PET-MAD-S 1.6 (machine-learned potential) predicts that K$_4$GaBr$_5$ (I4) (biaxial ε$_∥$ = +3%, (001) plane) has an E$_{strain}$ of 6.729 meV/atom and an average of the two in-plane principal stresses (tension taken as positive) of 0.926 GPa. DFT-PBEsol predicts that Si2GeSn (Cm) (-1% uniaxial strain along [010]) has an E$_{strain}$ of 0.787 meV/atom and a uniaxial stress (tension positive) of -1.026 GPa. DFT (r2SCAN) predicts that Zn$_2$AlBiO$_6$ (R3) (biaxial ε$_∥$ = -3%, (11$\bar{2}$0) plane) has an E$_{strain}$ of 17.96 meV/atom and an average of the two in-plane principal stresses (tension taken as positive) of -9.268 GPa. rMS-RPBEl predicts that HfSi$_5$C$_6$ (R3) (biaxial ε$_∥$ = +1.5%, (0001) plane) has an E$_{strain}$ of 7.483 meV/atom and an average of the two in-plane principal stresses (tension taken as positive) of 7.042 GPa.